* Cd5Te4Se (P3m1): r²SCAN+rVV10 magnetic moment per atom 0.00 μB per atom